Calculated properties

Q: What does RPBE//rev-vdW-DF2 give for the reaction Sc(MeCp)3* → Sc(MeCp)2* + (MeCp)* on Al/Sc-terminated Al3Sc(111) precovered with 2.0 (MeCp) per nm² (2.03 nm² cell) (remark: the barrier may be too high, as the path starts above the reactants' lowest state; the surface itself rearranges; the layer rearranges into a higher form than its reference, and a lower one may exist; any barrier to entering the layer is left out; no saddle, and the path may rise further)?
A: The energy of the proposed path's top relative to the gas-phase reactant is 2.29 eV.

Q: What does RPBE//rev-vdW-DF2 give for the dissociation of adsorbed Si3H8 into adsorbed SiH3SiH2SiH2 and H on W-covered, Si-terminated tetragonal WSi2(112) (18.5 W nm⁻²) (lateral cell area: 1.24 nm²) (remark: the layer is metastable; no saddle, as the path falls straight to the products; a reactant or product has no intact minimum; further bonds break past the saddle)?
A: The energy of the proposed path's top relative to the gas-phase reactant is -5.59 eV.